{"formula": "hexagonal rhenium", "sg": "P63/mmc, No. 194", "case": "F_i migration, along [001], the fastest diffusion direction, p(HF) = p(H2) = 1 bar, assuming a dilute solution and no compound formation", "xc": "r²SCAN + harmonic transition-state theory", "remark": "not checked against measurements; reaching this path from the most stable site may cost more", "log₁₀[Φ/(atoms m⁻¹ s⁻¹)] at 100 °C": -56.8, "log₁₀[Φ/(atoms m⁻¹ s⁻¹)] at 400 °C": -23.8, "log₁₀[Φ/(atoms m⁻¹ s⁻¹)] at 800 °C": -8.4}
{"formula": "tetragonal iridium oxide", "sg": "P42/mnm, No. 136", "case": "Cl_i migration, parallel to [001], the direction of highest diffusivity, in 1 bar HCl + 1 bar H2, treated as a dilute solid solution with no compound phases, at equilibrium Cl replaces one O and pushes it off its site", "xc": "RPBE + harmonic transition-state theory on rescaled r²SCAN geometries and vibrations", "remark": "not checked against measurements; one saddle of the network is mostly a move of host atoms, with an assumed prefactor; an unconverged hop may be higher; a lower path may have been missed; reaching this path from the most stable site may cost more", "log₁₀[Φ/(atoms m⁻¹ s⁻¹)] at 100 °C": -89.1, "log₁₀[Φ/(atoms m⁻¹ s⁻¹)] at 400 °C": -41.9, "log₁₀[Φ/(atoms m⁻¹ s⁻¹)] at 800 °C": -19.9}
{"formula": "cubic platinum dialuminide", "sg": "Fm-3m, No. 225", "case": "I_i migration, I_Pt at rest (Pt ejected), p(HI) = p(H2) = 1 bar, infinite dilution, compound formation suppressed", "xc": "r²SCAN + harmonic transition-state theory", "remark": "not checked against measurements; the lowest interstitial has a host atom off its site, which may take a high barrier to reach; in the undisturbed crystal it would dissolve less, bind to vacancies much more strongly and perhaps move faster", "log₁₀[Φ/(atoms m⁻¹ s⁻¹)] at 100 °C": -49.9, "log₁₀[Φ/(atoms m⁻¹ s⁻¹)] at 400 °C": -19.6, "log₁₀[Φ/(atoms m⁻¹ s⁻¹)] at 800 °C": -5.6}
{"formula": "TaB2", "sg": "P6/mmm", "case": "O migration by the interstitial mechanism, in the fastest direction, within the (001) plane, under 1 bar each of H2O and H2, as if the solution stayed dilute and no compound formed", "xc": "RPBE + harmonic transition-state theory on rescaled r²SCAN geometries and vibrations", "remark": "not checked against measurements; the real crystal is probably full of vacancies, unlike this ideal one; a lower path may have been missed", "log₁₀[Φ/(atoms m⁻¹ s⁻¹)] at 100 °C": -46.7, "log₁₀[Φ/(atoms m⁻¹ s⁻¹)] at 400 °C": -17.0, "log₁₀[Φ/(atoms m⁻¹ s⁻¹)] at 800 °C": -3.1}
{"formula": "tetragonal Nb4N3", "sg": "I4/mmm, No. 139", "case": "F_i migration, F on the N site with that N atom displaced, fastest direction (nearly isotropic), 1 bar each of HF and H2, dilute limit, no compound formation", "xc": "PBEsol + harmonic transition-state theory on rescaled r²SCAN geometries and vibrations", "remark": "not checked against measurements; the lowest interstitial has a host atom off its site, which may take a high barrier to reach", "log₁₀[Φ/(atoms m⁻¹ s⁻¹)] at 100 °C": -49.4, "log₁₀[Φ/(atoms m⁻¹ s⁻¹)] at 400 °C": -19.4, "log₁₀[Φ/(atoms m⁻¹ s⁻¹)] at 800 °C": -5.3}
{"formula": "cubic hafnium nitride", "sg": "Fm-3m, No. 225", "case": "Cl_i migration, Cl on the N sublattice in equilibrium, displaced N ejected, ambient 1 bar of Cl2, dilute-limit, compound formation neglected", "xc": "PBEsol + harmonic transition-state theory on rescaled r²SCAN geometries and vibrations", "remark": "not checked against measurements; the small cell strains the interstitial, raising its energy; the small cell strains the saddle, raising its energy", "log₁₀[Φ/(atoms m⁻¹ s⁻¹)] at 100 °C": -110.4, "log₁₀[Φ/(atoms m⁻¹ s⁻¹)] at 400 °C": -53.5, "log₁₀[Φ/(atoms m⁻¹ s⁻¹)] at 800 °C": -27.0}
{"formula": "WN", "sg": "Pm-3m", "case": "F migration by the interstitial mechanism, at rest F takes a site of N and pushes that atom out, under 1 bar each of HF and H2, as if the solution stayed dilute and no compound formed", "xc": "r²SCAN+rVV10 + harmonic transition-state theory on rescaled r²SCAN geometries and vibrations", "remark": "not checked against measurements; the lowest interstitial has a host atom off its site, which may take a high barrier to reach; in the undisturbed crystal it would dissolve less, bind to vacancies much more strongly and perhaps move faster; a lower path may have been missed; reaching this path from the most stable site may cost more", "log₁₀[Φ/(atoms m⁻¹ s⁻¹)] at 800 °C": -11.2}
{"formula": "Mo3Si", "sg": "Pm-3n", "case": "P migration by the interstitial mechanism, under 1 bar each of PH3 and H2, as if the solution stayed dilute and no compound formed", "xc": "RPBE + harmonic transition-state theory on rescaled r²SCAN geometries and vibrations", "remark": "not checked against measurements", "log₁₀[Φ/(atoms m⁻¹ s⁻¹)] at 100 °C": -47.4, "log₁₀[Φ/(atoms m⁻¹ s⁻¹)] at 400 °C": -16.1, "log₁₀[Φ/(atoms m⁻¹ s⁻¹)] at 800 °C": -1.5}
{"formula": "hexagonal Ti2AlN", "sg": "P63/mmc, No. 194", "case": "B_i migration, highest-D direction, (001) in-plane, exposed to B2H6 and H2 each at 1 bar, Henrian behavior and no compound precipitation assumed", "xc": "r²SCAN + harmonic transition-state theory", "remark": "not checked against measurements", "log₁₀[Φ/(atoms m⁻¹ s⁻¹)] at 100 °C": 2.0}
{"formula": "hexagonal tantalum nitride", "sg": "P-6m2, No. 187", "case": "I_i migration, resting configuration: I substituting for N, displaced N atom pushed off its site, maximum-diffusivity direction within the (001) plane, P_HI = P_H2 = 1 bar, dilute solution assumed, no compound formed", "xc": "r²SCAN+rVV10 + harmonic transition-state theory on rescaled r²SCAN geometries and vibrations", "remark": "not checked against measurements; the small cell strains the interstitial, raising its energy; the small cell strains the saddle, raising its energy; one saddle of the network is mostly a move of host atoms, with an assumed prefactor; a lower path may have been missed", "log₁₀[Φ/(atoms m⁻¹ s⁻¹)] at 100 °C": -280.6, "log₁₀[Φ/(atoms m⁻¹ s⁻¹)] at 400 °C": -148.2, "log₁₀[Φ/(atoms m⁻¹ s⁻¹)] at 800 °C": -86.7}
{"formula": "cubic RuTi", "sg": "Pm-3m, No. 221", "case": "O_i migration, exposed to O2 at 1 bar, extrapolated from infinite dilution, ignoring compound formation", "xc": "PBEsol + harmonic transition-state theory on rescaled r²SCAN geometries and vibrations", "remark": "not checked against measurements; beyond the dilute limit, so only a formal value", "log₁₀[Φ/(atoms m⁻¹ s⁻¹)] at 100 °C": 14.3, "log₁₀[Φ/(atoms m⁻¹ s⁻¹)] at 400 °C": 16.1, "log₁₀[Φ/(atoms m⁻¹ s⁻¹)] at 800 °C": 17.0}
{"formula": "cubic purple plague", "sg": "Fm-3m, No. 225", "case": "P_i migration, P on the Au sublattice in equilibrium, displaced Au ejected, ambient 1 bar of P2, dilute-limit, compound formation neglected", "xc": "PBEsol + harmonic transition-state theory on rescaled r²SCAN geometries and vibrations", "remark": "not checked against measurements; the lowest interstitial has a host atom off its site, which may take a high barrier to reach; in the undisturbed crystal it would dissolve less, bind to vacancies more strongly and perhaps move faster; reaching this path from the most stable site may cost more", "log₁₀[Φ/(atoms m⁻¹ s⁻¹)] at 100 °C": -2.0, "log₁₀[Φ/(atoms m⁻¹ s⁻¹)] at 400 °C": 7.1, "log₁₀[Φ/(atoms m⁻¹ s⁻¹)] at 800 °C": 11.4}
{"formula": "hexagonal zirconium diboride", "sg": "P6/mmm, No. 191", "case": "F_i migration, highest-D direction, (001) in-plane, exposed to HF and H2 each at 1 bar, Henrian behavior and no compound precipitation assumed", "xc": "r²SCAN + harmonic transition-state theory", "remark": "not checked against measurements", "log₁₀[Φ/(atoms m⁻¹ s⁻¹)] at 100 °C": -73.6, "log₁₀[Φ/(atoms m⁻¹ s⁻¹)] at 400 °C": -33.1, "log₁₀[Φ/(atoms m⁻¹ s⁻¹)] at 800 °C": -14.2}
{"formula": "trigonal divanadium nitride", "sg": "P-31m, No. 162", "case": "F_i migration, along the fastest axis, which lies in the (001) plane, F2 pressure of 1 bar, dilute-solution approximation, ignoring compound phases", "xc": "r²SCAN + harmonic transition-state theory", "remark": "not checked against measurements; reaching this path from the most stable site may cost more; beyond the dilute limit, so only a formal value", "log₁₀[Φ/(atoms m⁻¹ s⁻¹)] at 100 °C": 16.7, "log₁₀[Φ/(atoms m⁻¹ s⁻¹)] at 400 °C": 17.0, "log₁₀[Φ/(atoms m⁻¹ s⁻¹)] at 800 °C": 17.2}
{"formula": "cubic niobium", "sg": "Im-3m, No. 229", "case": "F_i migration, exposed to F2 at 1 bar, extrapolated from infinite dilution, ignoring compound formation", "xc": "RPBE + harmonic transition-state theory on rescaled r²SCAN geometries and vibrations", "remark": "not checked against measurements; beyond the dilute limit, so only a formal value", "log₁₀[Φ/(atoms m⁻¹ s⁻¹)] at 100 °C": 30.2, "log₁₀[Φ/(atoms m⁻¹ s⁻¹)] at 400 °C": 24.7, "log₁₀[Φ/(atoms m⁻¹ s⁻¹)] at 800 °C": 22.3}
{"formula": "orthorhombic titanium monosilicide", "sg": "Pnma, No. 62", "case": "S_i migration, along [010], the fastest diffusion direction, p(H2S) = p(H2) = 1 bar, assuming a dilute solution and no compound formation", "xc": "RPBE + harmonic transition-state theory on rescaled r²SCAN geometries and vibrations", "remark": "not checked against measurements", "log₁₀[Φ/(atoms m⁻¹ s⁻¹)] at 100 °C": -42.8, "log₁₀[Φ/(atoms m⁻¹ s⁻¹)] at 400 °C": -15.1, "log₁₀[Φ/(atoms m⁻¹ s⁻¹)] at 800 °C": -2.1}
{"formula": "W2C", "sg": "P-31m", "case": "N migration by the interstitial mechanism, at rest N takes a site of C and pushes that atom out, in the fastest direction, within the (001) plane, under 1 bar of N2, as if the solution stayed dilute and no compound formed", "xc": "PBEsol + harmonic transition-state theory on rescaled r²SCAN geometries and vibrations", "remark": "not checked against measurements; the lowest interstitial has a host atom off its site, which may take a high barrier to reach; in the undisturbed crystal it would dissolve less, bind to vacancies more strongly and perhaps move faster; one saddle of the network is mostly a move of host atoms, with an assumed prefactor; reaching this path from the most stable site may cost more", "log₁₀[Φ/(atoms m⁻¹ s⁻¹)] at 100 °C": -8.0, "log₁₀[Φ/(atoms m⁻¹ s⁻¹)] at 400 °C": 3.3, "log₁₀[Φ/(atoms m⁻¹ s⁻¹)] at 800 °C": 8.6}
{"formula": "cubic trinickel aluminide", "sg": "Pm-3m, No. 221", "case": "P_i migration, P displaces a lattice Ni atom and takes its site en route, PH3 and H2 partial pressures of 1 bar each, dilute-solution approximation, compound formation neglected", "xc": "r²SCAN + harmonic transition-state theory", "remark": "not checked against measurements; run without spin, though r2SCAN would give the crystal moments; beyond the dilute limit, so only a formal value", "log₁₀[Φ/(atoms m⁻¹ s⁻¹)] at 800 °C": 13.4}
{"formula": "orthorhombic molybdenum mononitride", "sg": "Pnma, No. 62", "case": "B_i migration, parallel to [001], the direction of highest diffusivity, in 1 bar B2H6 + 1 bar H2, treated as a dilute solid solution with no compound phases, at equilibrium B replaces one N and pushes it off its site", "xc": "RPBE + harmonic transition-state theory on rescaled r²SCAN geometries and vibrations", "remark": "not checked against measurements; the defect's cell may have distorted, which slightly raises its energy", "log₁₀[Φ/(atoms m⁻¹ s⁻¹)] at 100 °C": -31.7, "log₁₀[Φ/(atoms m⁻¹ s⁻¹)] at 400 °C": -5.1, "log₁₀[Φ/(atoms m⁻¹ s⁻¹)] at 800 °C": 7.3}
{"formula": "tetragonal dititanium nitride", "sg": "P42/mnm, No. 136", "case": "I_i migration, fastest diffusion direction [001], 1 bar I2, dilute limit assumed, compound formation neglected", "xc": "r²SCAN + harmonic transition-state theory", "remark": "not checked against measurements; the lowest interstitial has a host atom off its site, which may take a high barrier to reach; in the undisturbed crystal it would dissolve less, bind to vacancies more strongly and perhaps move faster; the small cell strains the interstitial, raising its energy; the small cell strains the saddle, raising its energy; one saddle of the network is mostly a move of host atoms, with an assumed prefactor; reaching this path from the most stable site may cost more", "log₁₀[Φ/(atoms m⁻¹ s⁻¹)] at 100 °C": -83.6, "log₁₀[Φ/(atoms m⁻¹ s⁻¹)] at 400 °C": -39.0, "log₁₀[Φ/(atoms m⁻¹ s⁻¹)] at 800 °C": -18.3}
{"formula": "Mo2C", "sg": "Pbcn", "case": "Cl migration by the interstitial mechanism, in the fastest direction, along [001], under 1 bar of Cl2, as if the solution stayed dilute and no compound formed", "xc": "PBEsol + harmonic transition-state theory on rescaled r²SCAN geometries and vibrations", "remark": "not checked against measurements; the lowest interstitial has a host atom off its site, which may take a high barrier to reach; in the undisturbed crystal it would dissolve less, bind to vacancies more strongly and perhaps move faster; the small cell strains the saddle, raising its energy; one saddle of the network is mostly a move of host atoms, with an assumed prefactor; reaching this path from the most stable site may cost more", "log₁₀[Φ/(atoms m⁻¹ s⁻¹)] at 100 °C": -56.8, "log₁₀[Φ/(atoms m⁻¹ s⁻¹)] at 400 °C": -24.0, "log₁₀[Φ/(atoms m⁻¹ s⁻¹)] at 800 °C": -8.7}
{"formula": "tetragonal molybdenum disilicide", "sg": "I4/mmm, No. 139", "case": "B_i migration, along [001], the fastest diffusion direction, p(B2H6) = p(H2) = 1 bar, assuming a dilute solution and no compound formation", "xc": "RPBE + harmonic transition-state theory on rescaled r²SCAN geometries and vibrations", "remark": "not checked against measurements", "log₁₀[Φ/(atoms m⁻¹ s⁻¹)] at 100 °C": -26.6, "log₁₀[Φ/(atoms m⁻¹ s⁻¹)] at 400 °C": -2.4, "log₁₀[Φ/(atoms m⁻¹ s⁻¹)] at 800 °C": 9.0}
{"formula": "tetragonal Ta4N3", "sg": "I4/mmm, No. 139", "case": "F_i migration, kick-out of N by F, fastest direction, nearly isotropic, 1 bar F2, dilute limit, no compound formation", "xc": "r²SCAN + harmonic transition-state theory", "remark": "not checked against measurements", "log₁₀[Φ/(atoms m⁻¹ s⁻¹)] at 100 °C": -16.6, "log₁₀[Φ/(atoms m⁻¹ s⁻¹)] at 400 °C": -1.1, "log₁₀[Φ/(atoms m⁻¹ s⁻¹)] at 800 °C": 6.1}
{"formula": "Ni2Al3", "sg": "P-3m1", "case": "I migration by the interstitial mechanism, at rest I takes a site of Al and pushes that atom out, in the fastest direction, along [001], under 1 bar of I2, as if the solution stayed dilute and no compound formed", "xc": "RPBE + harmonic transition-state theory on rescaled r²SCAN geometries and vibrations", "remark": "not checked against measurements; the lowest interstitial has a host atom off its site, which may take a high barrier to reach; in the undisturbed crystal it would dissolve less, bind to vacancies much more strongly and perhaps move faster; one saddle of the network is mostly a move of host atoms, with an assumed prefactor; reaching this path from the most stable site may cost more", "log₁₀[Φ/(atoms m⁻¹ s⁻¹)] at 100 °C": -57.6, "log₁₀[Φ/(atoms m⁻¹ s⁻¹)] at 400 °C": -24.1, "log₁₀[Φ/(atoms m⁻¹ s⁻¹)] at 800 °C": -8.6}
{"formula": "hexagonal cobalt", "sg": "P63/mmc, No. 194", "case": "F_i migration, ferromagnetic host, exposed to HF and H2 at 1 bar each, treated as a dilute solid solution with no compound precipitation", "xc": "r²SCAN + harmonic transition-state theory on rescaled RPBE geometries and vibrations", "remark": "not checked against measurements; this functional tends to overestimate metals' moments", "log₁₀[Φ/(atoms m⁻¹ s⁻¹)] at 100 °C": -38.1, "log₁₀[Φ/(atoms m⁻¹ s⁻¹)] at 400 °C": -13.2, "log₁₀[Φ/(atoms m⁻¹ s⁻¹)] at 800 °C": -1.5}